Calculated properties

Formula & Space group & System & Theory & Remark & Result \\
\hline
the reaction Sc(Me-amd)3* + H* → Sc(Me-amd)2* + HMe-amd* on Al/Sc-terminated Al3Sc(111) precovered with 6.9 H per nm² & - & 2.03 nm² cell, HMe-amd: N,N'-dimethylacetamidine, Me-amd: N,N'-dimethylacetamidinate & r²SCAN+rVV10//rev-vdW-DF2 & the same calculation in rev-vdW-DF2 missed its lab check on clean surfaces' barriers; the search may have missed a lower arrangement of the layer; the barrier may be too low, as DFT didn't follow the whole path; a lower path may have been missed; only an estimate, as no saddle converged & energy barrier measured from the isolated adsorbed reactants 1.34 eV \\
1T-HfS$_2$ monolayer, free-standing, with one top-side S point vacancy and one Zr atom & - & where it lands from above & r²SCAN+rVV10 & this method missed its lab check & height above the mid-plane of the sheet 2.30 Å \\
SiO$_2$-capped Si$_{0.5}$Ge$_{0.5}$(001) pseudomorphically strained to silicon & - & Si atom (bonded to 1 O at 1.68 Å, 1 Ge at 2.41 Å and 2 Si at 2.41 to 2.58 Å; 1.4 Å from the defect's centre; 0.4 Å into the Si0.5Ge0.5 from the interface) at an O vacancy (charge 0; 0.7 Å into the amorphous SiO2 from the interface) in a stack & HSE06 ΔSCF & atoms' shifts narrowly missed their lab check; one small model of the interface; the alloy is an ordered stand-in; the frozen core made Si's shifts 12% too large in test molecules & Si 2p CLS vs. the same atom with the defect absent -0.45 eV \\
gaseous Te(NEtMe)2 & - & name: bis(ethylmethylamido)tellurium & binary-encounter-Bethe (BEB) theory on Hartree-Fock orbitals with an ωB97M-V threshold & not checked against measurements & electron-impact ionisation rate coefficient for Maxwellian electrons at kT = 2 eV 1.2e-15 m³/s; electron-impact ionisation rate coefficient for Maxwellian electrons at kT = 3 eV 7.1e-15 m³/s; electron-impact ionisation rate coefficient for Maxwellian electrons at kT = 5 eV 3.9e-14 m³/s; electron-impact ionisation rate coefficient for Maxwellian electrons at kT = 10 eV 1.8e-13 m³/s \\
adsorbate-free Cu(111) & - & one impact of a neutral 25 eV Kr atom, incident along the normal, on a line that passes 0.71 Å from Cu at the top and 1.90 Å from Cu at the top, slab at 0 K, at the moment of the greatest force on the projectile & r²SCAN molecular dynamics & one trajectory, not a mean & force on the bombarding species 38.2 eV/Å; projectile–nearest Cu distance 1.61 Å; projectile depth below the topmost host atom (negative if above) -1.22 Å; instantaneous projectile kinetic energy 9.23 eV \\
first transition state in the aqueous cleavage of the Ge-Ge bond of GeH3-GeH3 (a cluster model of germanium) by OH⁻ with N(CH3)4⁺ & - & 3 further explicit waters, etchant at 1 mol/L, its parts already together, direct path with no adduct; at this point: Ge-O forms, Ge-Ge breaks and H transfer & B3LYP-D4/C-PCM & - & interatomic distance r(Ge-Ge) for the bond to the departing group 2.950 Å; imaginary-mode frequency ν$_i$ (magnitude) 32 cm^-1; internuclear distance of the nascent Ge–O bond 1.962 Å; entering group–reaction centre–leaving group angle 179 deg \\
surface reaction CHCCCO_ads → CHCC_ads + CO_ads over Ir(100) & - & - & r²SCAN+rVV10//rev-vdW-DF2 & not checked against measurements & reaction energy for separately adsorbed reactants and products -0.78 eV \\
MoP (molybdenum monophosphide) & #187 & unsupported (11-20) film with a thickness of 0.65 nm, made, 4 atomic layers, with 5.6 O atoms/nm² adsorbed in an ordered layer on the top face, 300 K, current along [1-100] & RPBE on rescaled r²SCAN geometries & not checked against measurements; a lower magnetic state may have been missed; functionals differ widely on its moments; very sensitive to the Fermi level & conductance per unit width in the ballistic limit 1.57 G₀/nm; ballistic conductance per unit cross-sectional area 0.187 ×10¹⁵ S/m²; ballistic conductance per unit area relative to bulk 0.312; bulk-normalized conductivity (CRTA, same τ as bulk) 0.0872; percentage of ballistic conductance carried by majority-spin electrons 50 %; fraction of the adsorbate-free film's ballistic conductance along the same lattice direction 0.515 \\
gaseous S(NMe2)2 & - & name: bis(dimethylamido)sulfur & ωB97M-V//ωB97X-D3(BJ) & not checked against measurements & vertical IE 8.25 eV; adiabatic ionization energy (AIE) 7.25 eV \\
interstitial H near the interface of Si$_3$N$_4$ on the polar faces of Al$_{0.25}$Ga$_{0.75}$N & - & 2.0 Å into the Al0.25Ga0.75N from interface 2, the N face, (000-1), of Al0.25Ga0.75N against Si3N4, bonded to 1 N at charge +1, bonded to 3 Al at charge -1 & r2SCAN meta-GGA & one site in one model; the same calculation in HSE06 missed its lab check & (+1/-1) charge transition level above the VBM of Al$_{0.25}$Ga$_{0.75}$N 2.56 eV \\
bare molybdenum (110) substrate & - & band of the antisymmetric C-H stretch of CH3 bonded to N (2 modes per cell) at the reacting site before the step NMe2* → MeN=CH2* + H* (earlier: NMe2 is adsorbed alone), 1.1 nm² cell & r²SCAN+rVV10 & such values missed their lab check in r2SCAN+rVV10 & intensity-weighted mean harmonic frequency 3029 cm^-1; fundamental frequency in the Morse oscillator model 2875 cm^-1; harmonic wavenumber with deuterium substituted for hydrogen 2246 cm^-1 \\
GaN (gallium mononitride) & - & defect pair of a Sc substitutional on Ga and a Li substitutional on Ga, charge 0, spin 1, about Cs symmetry, nucleus: Ga with 4 N at 1.93 to 1.95 Å, 1.95 Å from the atom with the most spin, mean of 2 alike & HSE06 hybrid DFT & the isotropic part lacks core polarization & isotropic hf interaction constant a of ⁶⁹Ga -50.8 MHz; anisotropic part (A∥ − a$_{iso}$)/2 of the ⁶⁹Ga hyperfine interaction 0.53 MHz \\
surface reaction Al(CH$_3$)Cl_ads → AlCl_ads + CH$_3$_ads over Co(0001) & - & - & rev-vdW-DF2 & - & length of the breaking Al-C bond in the transition state 2.21 Å; abs(ν$_{imag}$) at the TS, rigid slab 53 cm^-1; net Bader charge on the adsorbate in the activated complex 0.59 e; ZPE correction to E$_a$,fwd -0.03 eV \\
hydroxylated w-ZnO(0001) with a bridging OH coverage of 5.6 nm⁻² & - & surface O atom (bonded to Zn, and to Hf of the adsorbate; 0.6 Å above the adsorbate-free surface's top heavy atom) beside the adsorbed product of the step O-H* + Hf(NMe2)4 → O-Hf(NMe2)3* + HNMe2, coverage 0.92 per nm² & r²SCAN on r²SCAN+rVV10 geometries & the slab has an unscreened polarization field; the product may have lower forms & ground-state QTAIM charge of O -1.22 e; atoms-in-molecules (AIM) charge on O with the core vacancy present and its charge counted -0.74 e \\
GeS$_2$ (amorphous) & - & reaction S-S + NH3 → S-NH2 + H-S of one molecule with one S-S bond, at one 2.02 Å bond picked as typical, with the attacked S bonded to 1 S and 1 Ge, and the leaving S to 1 S and 1 Ge at an angle of 105° to the bond & r²SCAN+rVV10 & not checked against measurements; a learned potential made the glass & initial-state energy (molecule next to the bond) referenced to the free gas and the bare glass -0.37 eV \\
Al$_3$Hf & #139 & unsupported (112) film with a thickness of 3.05 nm, made, D022 structure, 13 atomic layers, 300 K, current along [11-1] & PBEsol + non-self-consistent spin-orbit coupling on rescaled r²SCAN geometries & not checked against measurements & ballistic electrical conductance per unit width with a rigid -0.2 eV shift of the Fermi level 14.6 G₀/nm; ballistic electrical conductance per unit width with a rigid -0.1 eV shift of the Fermi level 13.8 G₀/nm; ballistic electrical conductance per unit width with a rigid +0.1 eV shift of the Fermi level 12.5 G₀/nm; ballistic electrical conductance per unit width with a rigid +0.2 eV shift of the Fermi level 11.6 G₀/nm \\
indium gallium oxide (amorphous, 2 In per 1 Ga) & - & O atom (bonded to 4 In at 2.10 to 2.48 Å), defect-free, quenched sample 5 & HSE06 on r²SCAN geometries & such values missed their lab check; a learned potential made the glass & ¹⁷O quadrupole coupling constant (C_Q) 2.71 MHz \\
an extra Rh atom in amorphous Zn2SiO4 & - & charge -1, Fermi level at mid-gap, mean over cells' lowest sites & r2SCAN meta-GGA & not checked against measurements; a learned potential made the glass; the glass settled further in some cells & dissolution energy relative to bulk Rh 3.51 eV; solution energy relative to an isolated Rh atom -1.89 eV \\
reaction Si3H8* → SiH3SiH2* + SiH3* on Ni-terminated δ-Ni2Si(100) (axes b < a < c) precovered with 13.4 Si per nm² & - & 1.05 nm² cell & optB88-vdW//rev-vdW-DF2 & the same calculation in rev-vdW-DF2 missed its lab check on clean surfaces' barriers; the surface itself rearranges & activation energy (E$_a$) relative to the adsorbed reactant state 0.77 eV; E$_a$ of the reverse step, with the products adsorbed apart as the reference 2.15 eV; apparent activation barrier, referenced to the gas-phase reactant 0.05 eV \\
amorphous SiO$_2$ slab with 2.1 –OSiMe3/nm² and 2.1 OH/nm² on its surface & - & C atom (in C5H10O2; bonded to 3 H and C; one of 3 alike) of reacted tBuCOOH (turned into C6H13O2 (with CH3 from the slab, on Si)), coverage 0.69 per nm² & r²SCAN on r²SCAN+rVV10 geometries & one small patch, and a learned potential made the glass; the surface is metastable, as it has a lower form; other products may be lower & ground-state QTAIM charge of C 0.00 e; atoms-in-molecules (AIM) charge on C with the core vacancy present and its charge counted -1.09 e; increase in the adsorbate's Bader electron population with the core hole (an overestimate of the charge transfer) 0.11; spread of initial-state C 1s binding-energy shifts over like sites (maximum minus minimum) 0.15 eV \\
H-terminated Si(100)-(2×1) (one H per dimer atom) & - & one impact of a neutral 50 eV Ar atom, incident along the normal, on a line that passes 0.35 Å from H 1.4 Å above the top and 0.28 Å from Si at the top, slab at 0 K, at the moment of the greatest force on the projectile & RPBE on r²SCAN geometries & not checked against measurements; one trajectory, not a mean & PE vs. resting slab + distant projectile 18.79 eV \\
indium gallium oxide (amorphous, 1 In per 2 Ga) & - & Ga atom (bonded to 6 O; 3.94 Å from the defect) at interstitial H (charge +1; as a hydroxyl; nearest metals Ga at 2.6 Å, Ga at 2.6 Å, Ga at 2.7 Å, Ga at 3.1 Å and In at 3.3 Å) & HSE06 on r²SCAN geometries & such values missed their lab check; a learned potential made the glass; includes a lasting rearrangement of the glass & C_Q (e²qQ/h) of ⁷¹Ga 8.5 MHz \\
Rh & Fm-3m & step along [1-12] on the (110) surface, unreconstructed, one layer high, from the vicinal (5 3 -1) surface with terraces 4.4 Å wide & GGA-PBEsol & - & reduction in step energy per period due to relaxation -5 meV; excess broken bonds over the flat terrace per repeat unit of the step edge (bond length ≤ 3.20 Å) 1; unit cell length along the step edge 4.62 Å; h$_{step}$ 1.33 Å \\
PtAl$_2$ (platinum dialuminide) & #225 & vanadium diffusion via vacancies, on Al's site, paired with a vacancy of Al & r2SCAN meta-GGA & this method missed its lab check & activation energy for diffusion with a frozen-in vacancy concentration 1.08 eV \\